DFT results

BaVN3 (space group Cmcm), at 8 GPa | r2SCAN+SOC | DOS near EF (about ±0.2 eV): 0.153 states/eV per atom
beta1-AlCu3, -1% biaxial strain in the (111) plane | LDA (VWN) | DOS near EF (about ±0.2 eV): 0.262 states/eV per atom | mean carrier speed at the Fermi energy: 11.85 10⁵ m/s